DFT results

With r2SCAN, we obtain for monoclinic strontium nickel silicide Sr2NiSi2 (space group No. 12) an average Bader volume of Sr of 20.6 Å³, an average Bader volume of Ni of 19.5 Å³ and an average Bader volume of Si of 28.0 Å³.